Computed values

rocksalt indium monophosphide(001) surface in #225 (t_film = 10.9 Å) was studied in PBEsol, where its electron work function equals 4.67 eV. In experiments on InP (zincblende, F-43m), the work function is 4.65 eV (5e+15 carriers per cm³, 300 K, n-type, photoemission).
Within LDA, the (001) surface of lautite (CuAsS) in Pnma (10.7 Å film) is found to have an electron work function of 4.95 eV.
The (100) surface of W2MoGe2Si4 in Fmm2 (6.9 Å film) was studied in PBEsol, where its electron work function equals 4.39 eV.
Within LDA, a 2D sheet of C (carbon) (+3.2% in-plane biaxial strain) (remark: doubtful) is found to have an electron work function of 4.80 eV.